RPBE//r2SCAN+rVV10 gives the reaction O-Sn(NMe2)3* + OH → O-Sn(NMe2)2(NMeCH2)* + H2O (hydrogen abstraction by a radical; following O-H* + Sn(NMe2)4 → O-Sn(NMe2)3* + HNMe2; the grafted Sn is bonded to one O of the surface) on hydroxylated (101) surface of α-cristobalite SiO2, 4.9 OH nm⁻², all single silanols (1.63 nm² slab cell) (remark: not checked against measurements; depends on whether the radical takes a hydrogen bond) a transition state energy with respect to the isolated reactants of -1.01 eV and a reverse activation barrier measured from the adsorbed final state of 0.34 eV.